Calculated properties

compound, system, theory, remark, quadrupole coupling C_Q of ⁶⁷Zn [MHz], field-gradient asymmetry η
amorphous In-Ga-Zn-O (In:Ga:Zn = 2:1:3), "Zn atom (with a share of the trapped electrons; neighbours O at 1.97, 2.00 and 2.01 Å; nearest metal In at 2.65 Å; 2.88 Å from the defect) at an O vacancy holding one H (charge -1; as H on metal; the missing O was bonded to 1 Ga and 3 Zn; nearest metals Ga at 1.8 Å, Zn at 1.9 Å, Zn at 2.5 Å, Zn at 2.9 Å and Zn at 3.3 Å)", LAK on r²SCAN geometries, "such values missed their lab check; a learned potential made the glass; it may ionize in a larger cell; metals trap two of the electrons, and in HSE06 such forms are almost never as stable as charge +1", 31.8, 0.16
amorphous In-Ga-Zn-O (In:Ga:Zn = 1:4:1), "Zn atom (bonded to 5 O; 3.44 Å from the defect) at an O vacancy holding one H (charge +1; as H on metal; the missing O was bonded to 2 Ga and 1 Zn; nearest metals Ga at 1.9 Å, Ga at 1.9 Å, Zn at 2.3 Å, Zn at 3.6 Å and Zn at 3.7 Å)", DFT (r2SCAN), such values missed their lab check; a learned potential made the glass, 24.1, 0.39